Computed values

Calculations on bismite (bismuth sesquioxide) with HSE06 yield a calculated smallest direct gap of 3.58 eV. In the lab, Bi2O3 (β, tetragonal, P-421c) shows a band gap of 2.58 eV.
With HSE06, we obtain for orthorhombic BiMg2O2(AsO4) in #62 a calculated smallest direct gap of 4.83 eV and a calculated Eg^SOC of 4.44 eV.
With HSE06, we obtain for trigonal Li3Ag15IBr17 in #157 a calculated smallest direct gap of 1.78 eV.
With HSE06, we obtain for orthorhombic As2S9 in #20 a calculated smallest direct gap of 2.82 eV.
Calculations on orthorhombic BiGaHfSnO8 in #44 with HSE06 yield a calculated smallest direct gap of 2.07 eV.
Calculations on orthorhombic Sn3O2F2 in #60 with HSE06 yield a calculated smallest direct gap of 1.30 eV and a calculated Eg^SOC of 1.30 eV.
Calculations on monoclinic NaSiSe2 in #13 with r²SCAN yield a calculated smallest direct gap of 2.98 eV and a calculated Eg^SOC of 2.86 eV.
With r²SCAN+rVV10, we obtain for cubic CaZn4S5 in #198 a calculated smallest direct gap of 2.83 eV.
Calculations on orthorhombic InAlN2 in #33 with HSE06 yield a calculated smallest direct gap of 2.78 eV. When Al0.5In0.5N (alloy, wurtzite, P63mc) is measured, the optical gap is 2.56 eV (film, sputtered on sapphire, degenerate n-type 10^20-10^21 cm-3, Burstein-Moss shifted).
Calculations on monoclinic Sr2GaS3 in #12 with HSE06 yield a calculated smallest direct gap of 2.77 eV and a calculated Eg^SOC of 2.68 eV.
Calculations on tetragonal Ba12TiO8(O2)6 in #81 with HSE06 yield a calculated smallest direct gap of 3.21 eV and a calculated Eg^SOC of 3.18 eV.
Calculations on Mg3Hg2Be5F20 in Fddd with HSE06 yield a calculated smallest direct gap of 6.00 eV.
With HSE06, we obtain for orthorhombic LiLa4AlO8 in #65 a calculated smallest direct gap of 3.89 eV and a calculated Eg^SOC of 3.70 eV.
Calculations on cubic Cu4TiS4 in #215 with HSE06 yield a calculated smallest direct gap of 2.60 eV.
Calculations on monoclinic Sr3Mg4ON4 in #10 with HSE06 yield a calculated smallest direct gap of 2.98 eV.
With HSE06, we obtain for BiZnO2F in P4mm a calculated smallest direct gap of 3.85 eV.